DFT results

According to MACE-MPA-0 (machine-learned potential), orthorhombic RbTiOSe in Pmm2 has a mean atomic volume of 26.5 Å^3/atom. At the DFT-PBE level, trigonal TaNbVN3 in P3m1 ((0001) plane strained biaxially by +1.2%) shows a mean atomic volume of 10.4 Å^3/atom.